{"formula": "the gas-phase reaction CH3CH2NH2 → C2H4 + NH3", "xc": "PBE0-D3(BJ)", "ν_imag of the transition state (magnitude) [cm⁻¹]": 1081, "C-H bond length in the transition state (breaking bond) [angstrom]": 1.75, "C-N bond length in the transition state (breaking bond) [angstrom]": 1.57, "d(N–H) at the transition state for the incipient bond [angstrom]": 1.136}